According to r2SCAN+rVV10, PtBa₄Se₃ [Pm3̄m] has a min. optical phonon freq. of 43 cm⁻¹ and a highest Γ-point phonon frequency including LO–TO splitting of 167 cm⁻¹.
According to PBE0, NaAsF₆ [R3̄] has an E_form of -2.5 eV atom⁻¹.
According to r2SCAN, averaged at 300 K, Li2Ba3CuAs3 [P3m1] has an avg. m_h* of 0.41 mₑ.
According to r2SCAN+rVV10 with independent particles and HSE06's gap, at long wavelengths, SnS [Cmc2₁] has a long-wavelength birefringence in the independent-particle approximation of 0.784 and an index of refraction n(λ → ∞) at the independent-particle level of 4.94. Measurements on SnS (orthorhombic) find a refractive index of 3.6 (single crystal, infrared, extrapolated to zero wavelength, excluding lattice and free-carrier parts, infrared reflection).